DFT results

r2SCAN+U+rVV10 predicts that MoAgK$_{2}$Br$_{6}$ (R-3m, No. 166) has a calculated smallest direct gap of 2.44 eV.

r2SCAN+U predicts that Sc2VMoO6 (R3) has a cell volume per atom of 11 Å3/atom.